DFT results

* free-standing (110) slab of tetragonal (P42/nmc) Hf0.5Zr0.5O2 with 6 cation layers, indexed on a 3.6 × 3.6 × 5.2 Å cell, Hf and Zr in alternate planes, with 2 × (O added as a peroxide) on each face per 26 Å² cell: one-shot HSE06 on r2SCAN+rVV10 orbitals and geometries (remark: not checked against measurements; it may have no barrier to the lower form; only metastable; the k-mesh can miss a band edge) ionisation energy (mean of both faces) 8.82 eV, electron affinity (mean of both faces) 4.30 eV, theoretical band gap (counting any surface states) 4.52 eV
* free-standing (101) slab of tetragonal (P42/nmc) ZrO2 with 5 cation layers, indexed on a 3.6 × 3.6 × 5.2 Å cell, at -1.5% biaxial strain, bare: r2SCAN+rVV10 (remark: not checked against measurements; the k-mesh can miss a band edge) ionisation energy (mean of both faces) 7.29 eV, electron affinity (mean of both faces) 3.02 eV, theoretical band gap (counting any surface states) 4.28 eV
* slab model of the orthorhombic Pca21 HfO2 (001) surface (free-standing, 6 cation layers), polar axis c, 1×2 cell, with 1 × (OH⁻ added on the positive face and H⁺ added on the negative face) per 52 Å² cell: one-shot HSE06 on r2SCAN+rVV10 orbitals and geometries (remark: not checked against measurements; sensitive to the arrangement of H; the k-mesh can miss a band edge) ionisation energy (polarization's positive face) 8.81 eV, ionisation energy (polarization's negative face) 8.05 eV, electron affinity (polarization's positive face) 3.28 eV, electron affinity (polarization's negative face) 2.52 eV, theoretical band gap (counting any surface states) 5.53 eV
* a free-standing (101) film of 6 cation layers cut from rutile (P42/mnm) GeO2, 2×1 cell, with 5 H2O taken up on each face per 46 Å² cell: one-shot HSE06 on r2SCAN+rVV10 orbitals and geometries (remark: not checked against measurements; some molecules are loosely bound and turn easily; sensitive to the arrangement of H; the k-mesh can miss a band edge) ionisation energy (mean of both faces) 7.94 eV, electron affinity (mean of both faces) 3.81 eV, theoretical band gap (counting any surface states) 4.13 eV